DFT results

Zn3Ta2O8 (C2/c), temperature: 50, grain: 3
functional: r²SCAN
lattice thermal conductivity in its best direction at 50 K by the Boltzmann equation in r2SCAN: 91.95 W/(m K)
mean lattice thermal conductivity with one isotope of each element at 50 K by the Boltzmann equation in r2SCAN: 85.84 W/(m K)
share of the heat-carrying phonons' scattering that is by four-phonon collisions at 50 K by the Boltzmann equation in r2SCAN: 0.6 %
free path beyond which half of the heat is carried at 50 K by the Boltzmann equation in r2SCAN: 2594.3 nm
lattice thermal conductivity along a at 50 K by the Boltzmann equation in r2SCAN: 91.22 W/(m K)
lattice thermal conductivity along b at 50 K by the Boltzmann equation in r2SCAN: 77.90 W/(m K)